Calculated properties

At the DFT-LDA level, the (0001) InCu3O2 surface (space group R-3m) (9.7 Å thin film) shows a work function of 4.8 eV.
At the r2SCAN meta-GGA level, the (11-20) surface of hexagonal Ag2O (space group P-3m1) (6.2 Å film) shows a work function of 5.0 eV.
At the RPBE level, a (101)-oriented film of PdZn (film thickness ~9 Å) shows a work function of 4.5 eV.
According to AM05, the (001) surface of rock-salt TiN (space group Fm-3m) (12.8 Å film) has a work function of 2.8 eV. In experiments on TiN (Fm-3m), the work function is 3.74 eV (approximate value).
According to DFT-LDA, the (100) surface of PtNiSi2 (space group Pmn21) (7.0 Å film) has a work function of 4.9 eV.
According to DFT (PBEsol), the (11-20) CoAl2 surface (space group P-3m1) (4.1 Å thin film) has a work function of 4.2 eV.
According to r2SCAN meta-GGA, the (010) surface of Ti2SiGe (space group C2/m) (9.1 Å film) has a work function of 4.1 eV.
At the PBE+D3 level, the (100) CaGa3Si surface (space group I4mm) (4.5 Å thin film) shows a work function of 4.2 eV.